Simulation summary

Ge in place of one Ru atom 2.3 Å below the stepped Ru(10-15) surface was studied in rev-vdW-DF2 (remark: this method missed its lab check on pure metals), where its Ge_Ru defect formation energy with chemical potentials from solid Ge and solid Ru equals -0.08 eV and its segregation energy relative to the equivalent site 3.9 Å below the surface (negative if this site is favored) equals -0.32 eV.

Within harmonic transition-state theory on rev-vdW-DF2, the surface reaction Zn(C₂H₅)₂F_ads → Zn(C₂H₅)F_ads + C₂H₅_ads over Mo(110) (remark: this method missed its lab check on barriers; a bond is so stretched that an adsorbate may be little more than its pieces; only an estimate, as no saddle converged) is found to have a log10(kf/s⁻¹) at 200 °C of 10.6, a log10(kf/s⁻¹) at 300 °C of 10.8 and a log10(kf/s⁻¹) at 400 °C of 11.0.

Within LDA on r2SCAN+rVV10 geometries, a freestanding HfO₂ membrane with (1̄11) faces and 6 cation layers, derived from the monoclinic P21/c polymorph (bare, defects per 44 Å²: 2 La on Hf and 1 V_O, dopant position: middle layers) (remark: not checked against measurements) is found to have a solution energy (hexagonal La₂O₃ consumed, monoclinic HfO₂ formed) of 0.920 eV per La and an unsigned change in vacuum-level step relative to the undoped film of 0.32 eV.

Within ωB97M-V/SMD//B3LYP-D4, the intermediate in the aqueous oxidation of the Si-Si bond of Si(SiH3)F2-SiH3 (a cluster model of silicon) by HOCl (3 further explicit waters, etchant at 1 mol/L, multistep oxidation; at this point: adduct) is found to have a Wiberg bond order between the central Si and the leaving Si of 0.88, a net atomic charge of the silicon centre from intrinsic atomic orbitals of 1.16 e, a net atomic charge of the leaving Si from IAO population analysis of 0.32 e and a WBI of the newly formed Si–O bond of 0.46.

an adlayer of EtCp on Al/Ir-terminated IrAl(110) (1.02 nm² of surface per periodic cell) was studied in RPBE//rev-vdW-DF2 (remark: not checked against measurements; a forced packing, past saturation), where its mean energy of formation per adsorbate from CH₄(g) and H₂(g) at 4.9 per nm² equals 9.43 eV.

The reaction Hf(NEtMe)4 → HfC12H32N4(H)* (in which the surface's O-H bond parts, with what it took from the surface in brackets; Hf(NEtMe)4 = tetrakis(ethylmethylamido)hafnium) at a full inhibitor layer of bis(dimethylamino)dimethylsilane (bound by SiMe2(NMe2)2 + H* → SiC4H12N* + C2H7N; 1.7 per nm²), less one molecule per cell, on amorphous HfO2 with 6.7 OH per nm² (1.19 nm² cell) was studied in rev-vdW-DF2//r2SCAN+rVV10 (remark: not checked against measurements; a product has no bond to the surface, and might desorb; one patch of a glass that a learned potential made), where its reaction energy to the adsorbed products, relative to the separated reactants equals -1.30 eV.

Within transition-state theory on rev-vdW-DF2//r2SCAN+rVV10, the etch step (*O)2(*S)SiF + CH3F(g) → (*O)2SiF2 + *S(CH3) (CH3F breaking the Si-S back bond; S in place of one of the site's O neighbours) on OH-terminated SiO₂(101) (α-cristobalite, single silanols, 4.9 OH nm⁻²) (computational cell spanning 1.63 nm² in the surface plane) (remark: r2SCAN+rVV10 missed its lab check on barriers) is found to have a log10 of the reaction rate per free site in s⁻¹ from the gas phase at 1 Torr and 25 °C of -20.8, a log10 of the reaction rate per free site in s⁻¹ from the gas phase at 1 Torr and 250 °C of -11.2, a log10 of the reaction rate per free site in s⁻¹ from the gas phase at 1 Torr and 600 °C of -5.9, a common logarithm of the rate coefficient in s⁻¹ for crossing the barrier from the adsorbed state at 25 °C of -16.7, a common logarithm of the rate coefficient in s⁻¹ for crossing the barrier from the adsorbed state at 250 °C of -5.0 and a common logarithm of the rate coefficient in s⁻¹ for crossing the barrier from the adsorbed state at 600 °C of 1.4.

The B_Si defect in zinc-blende GeSi (F4̄3m) (ordered cell, defect charge -1) was studied in hybrid DFT (HSE06), where its B-Ge bond length (4 nearest Ge atoms) equals 2.15 Å and its force constant k of the B–Ge stretch (4 nearest Ge atoms) equals 6.1 eV/Å².

Within RPA@PBEsol//r2SCAN+rVV10, the reaction HF(g) → HF(surface, split or whole) on HF-adsorbed GaAs(110) (surface density 4.4 HF nm⁻², no preadsorbed species) (simulation cell with a 1.35 nm² cross-section parallel to the surface) (remark: r2SCAN+rVV10 missed its lab check on metals) is found to have a cumulative average reaction energy up to this coverage, starting from zero of -0.92 eV.

Within ωB97X-D3(BJ), gaseous SeI4⁺ (doublet, rearranged, cation of: selenium tetraiodide) is found to have a Se partial atomic charge (Hirshfeld) of 0.25 e, an algebraically smallest Hirshfeld charge of an individual iodine atom of 0.14 e, a maximum Hirshfeld partial charge among the I atoms of 0.21 e, a net Hirshfeld spin population at the Se site of 0.51, a minimum Hirshfeld atomic spin population ρs(I) of 0.01 and a highest iodine atomic spin population (Hirshfeld) of 0.28.

dissociative electron attachment to gas-phase TiCl₃Br yielding TiCl₂Br⁻ + Cl was studied in PBE0-D3(BJ)//ωB97X-D3(BJ) (remark: not checked against measurements), where its 0 K thermochemical threshold energy equals 1.67 eV.

Within r2SCAN + Boltzmann transport with a constant relaxation time, SrAl₂Ge₂ (strontium aluminum germanide) (P3̄m1) (relaxed using the r2SCAN functional) (remark: this method missed its lab check on Hall coefficients for a constant mean free path; its Fermi surface is small, so slight doping could change this greatly; it has a gap, or nearly one, in some functional, so may be no metal; the mean Hall coefficient's sign depends on the scattering that is assumed; so anisotropic that a polycrystal's value can lie far from the mean) is found to have a low-field Hall coefficient R0 for H ∥ a at T = 295 K of 50.6 ×10⁻¹⁰ m³/C, an initial slope dρ_H/dB of the ordinary Hall resistivity at 295 K for B ∥ c (negative if electron-like) of 96.7 ×10⁻¹⁰ m³/C and an ordinary ⟨RH⟩ (295 K, B → 0, orientation average) of 66.0 ×10⁻¹⁰ m³/C.